PBEsol ΔSCF on r²SCAN+rVV10 geometries run on (0001)-oriented wurtzite-phase ZnO, surface-hydroxylated to 5.6 bridging OH groups/nm², surface Zn atom (bonded to H and 3 O; 1.4 Å below the adsorbate-free surface's top heavy atom) beside intact adsorbed trisilylamine, surface concentration Γ = 0.92 nm⁻² (remark: its lab check passed, but had no case like this; the slab has an unscreened polarization field; the slab's own field lowers the top's lines by roughly 0.2 eV against the substrate's; its calibration, in a metal, may not carry over; at best metastable, as a reacted form is lower; a bond of the surface opens) finished: E_B(Zn 2p3/2) (adsorbate-free surface E_vac = 0, calibrated to one experimental line) = 1024.41 eV